Computed values

Ga3 Mg1 Zn2 (space group Cmmm)
functional: PBEsol+D3(BJ)
cell volume per atom: 15.7 Å³/atom

Al2 Ni1 Si1 (space group P6₃/mmc)
functional: DFT-r2SCAN
density of electronic states g(E) within roughly 0.2 eV on either side of the Fermi level: 0.481 states/eV per atom

Al1 Ge1 Zr4 (space group I422)
functional: DFT-r2SCAN
remark: without LO-TO splitting
ω_max(Γ): 323 cm-1

ordered Ba₀.₂₅Ca₀.₇₅Ge₂ (space group R32), constrained to the BaCa₃Si₈ lattice
functional: DFT-PBEsol
remark: without LO-TO splitting
ω_max(Γ): 295 cm-1

In3TaS4 (space group I-43m)
functional: DFT-HSE06
computed band gap Eg: 2.70 eV

rhombohedral perovskite lanthanum aluminate, -4.5% biaxial strain parallel to (0001)
functional: DFT-r2SCAN
static dielectric constant κ: 23.4
experiment: unstrained LaAlO3 (perovskite, R-3c): static permittivity = 23

Ga3GeSe2 (space group Immm)
functional: PET-OMAD-S (machine-learned potential)
remark: without LO-TO splitting
ω_max(Γ): 172 cm-1

Pd1 Pt3 Y4 (space group P4/mmm)
functional: DFT-HSE06
density of electronic states g(E) within roughly 0.2 eV on either side of the Fermi level: 0.477 states/eV per atom
Hill-averaged shear modulus GH: 37.29 GPa
Young's modulus (Voigt–Reuss–Hill average): 100.6 GPa
elastic modulus C11: 159.9 GPa
elastic modulus C12: 88.11 GPa
elastic modulus C13: 88.14 GPa